PdCuAu₃ intermetallic in Cm by r²SCAN => ρ_calc 15.88 g/cm³, mean nearest-neighbour distance 2.776 Å, lattice parameter a 8.899 Å, lattice parameter b 3.969 Å, lattice constant c 6.287 Å, conventional-cell β 134.2 deg